{"formula": "α-cristobalite SiO2(101) with 4.9 Si-H per nm²", "case": "etch step (*O)3SiH + HF(g) + NH3(g) → (*O)2SiHF + *OH + NH3(g) (HF breaking the Si-O back bond, with NH3 as the proton's relay), 1.63 nm² cell", "xc": "rev-vdW-DF2//r2SCAN+rVV10", "remark": "r2SCAN+rVV10 missed its lab check on barriers; a higher saddle may lie on the way; the saddle covers only a later part of the step", "Ea (from the adsorbed state) [eV]": 0.50, "ΔETS vs. isolated reactants [eV]": -0.39}
{"formula": "Si(110), with one H on each top Si atom", "case": "etch step (*Si)(*SiH)2SiCl + H2O(g) → (*Si)(*SiH)SiCl(OH) + *SiH2 (H2O breaking the Si-Si chain bond), 1.25 nm² cell", "xc": "HSE06-D3(BJ)//r2SCAN+rVV10 with a CCSD(T) cluster correction", "remark": "r2SCAN+rVV10 missed its lab check on barriers", "Ea (from the adsorbed state) [eV]": 2.80, "ΔETS vs. isolated reactants [eV]": 2.65, "reverse barrier height [eV]": 2.06}